At the HSE06@PBE level, orthorhombic ordered Hf0.25Zr0.75O2 (Amm2, no. 38) (-2% biaxial strain in the (001) plane) shows a calculated lowest direct band-gap energy E_dir of 6.408 eV.
According to BKS (force field), alpha-cristobalite silicon(IV) oxide (P41212, no. 92) has a relative energy vs. the P3121 polymorph of 56.81 meV per atom.
At the PBE0@PBE level, WMo3Te8 (Pmm2) (-1% biaxial strain in the (010) plane) shows a calculated band gap of 1.8 eV.
At the vdW-DF-cx level, HfPtTe4 (P2/m) shows an electronic density of states near the Fermi level (within about 0.2 eV) of 0.376 states/eV per atom.
At the DFT (PBEsol) level, NaMgPO3 (Cmcm) (remark: without LO-TO splitting) shows a highest optical phonon frequency at Γ of 768 1/cm.
According to DFT (PBEsol), trigonal PbSbAsO6 (P312, no. 149) (+2.4% biaxial strain in the (0001) plane, other dimensions held) has a strain energy per atom of 16.44 meV per atom and a mean biaxial stress (tension positive) of 7.750 GPa.
According to MACE-MPA-0 (machine-learned potential), trigonal ordered In0.25Al0.75N (P3m1, no. 156) (-1.5% biaxial strain in the (0001) plane) has a strain energy per atom of 6.365 meV per atom and a mean biaxial stress (tension positive) of -5.811 GPa.
At the optB88-vdW level, hexagonal CdS (cadmium monosulfide) (P-6m2, no. 187) shows a calculated band gap of 0.0 eV. In the lab, CdS (phase not stated) shows a band gap of 2.42 eV (direct, bulk).
At the LAK level, orthorhombic ThMoB4 (thorium molybdenum boride) (Cmmm, no. 65) shows an electronic density of states near the Fermi level (within about 0.4 eV) of 0.323 states/eV per atom.
At the HSE06@PBE level, tetragonal SrPbZrHfO6 (I-4, no. 82) shows a calculated band gap of 4.8 eV.
According to PET-OMat-S (machine-learned potential), orthorhombic Ni-Au-Ru-Al compound NiAuRuAl (Pmmm, no. 47) (at 9 GPa) has a cell volume per atom of 13 Å³ per atom.
At the MACE-MPA-0 (machine-learned potential) level, Mg2AsI (R3m) (-1.5% uniaxial strain along [11-20]) shows a lowest optical phonon frequency at Γ (imaginary shown as negative) of 48.83 1/cm.